First-principles data

β-quartz silica; DFT-PBEsol; density ρ 2.372 g cm⁻³; mean NN distance 1.625 Å; c-axis lattice parameter 5.588 Å; shortest Si nearest-neighbor distance 1.625 Å; vs experiment: density = 2.53 g/cm³ (β-quartz, high-temperature phase), a = 5.01, c = 5.47 Å (β-quartz, high-temperature phase)
ε-tantalum nitride (P$\bar{6}$2m, #189), -2% biaxial strain in the (0001) plane; SevenNet-0 (machine-learned potential); strain energy 11.61 meV per atom; mean in-plane stress σ$_{∥}$ (positive = tensile) -7.952 GPa